First-principles data

CH3 on Al/Ir-terminated IrAl(110) with 15.6 preadsorbed Ir atoms per nm², lateral cell area: 1.02 nm² / rev-vdW-DF2 (remark: an adsorbed state may be short-lived) / shortest C–Ir bond length between adsorbate and surface 2.06 Å / internal C-H bond length of the adsorbate 1.10 Å
CN adsorbed on the Ir(211) surface precovered with 3.7 × 10^14 CHC/cm², lateral cell area: 1.09 nm² / rev-vdW-DF2 (remark: the search may have missed a lower arrangement of the layer) / shortest C–Ir bond length between adsorbate and surface 1.96 Å / shortest N–Ir bond length between adsorbate and surface 2.40 Å / internal C-N bond length of the adsorbate 1.20 Å